First-principles data

crystal & case & functional & remark & principal ¹¹⁹Sn hyperfine value (smallest in size) [MHz] & principal ¹¹⁹Sn hyperfine value (middle in size) [MHz] & principal ¹¹⁹Sn hyperfine value (largest in size) [MHz] \\
\hline
bixbyite In2O3 & oxygen interstitial paired with tin substituting for indium (O_i–Sn_In), charge 0, spin 1/2, on the In site with 6 O at a mean 2.19 Å, about C1 symmetry, nucleus: Sn with 7 O at 2.04 to 2.22 Å, part of the defect, 2.04 Å from the atom with the most spin & HSE06 & this charge is never the stable one; the isotropic part lacks core polarization & 300 & 303 & 328 \\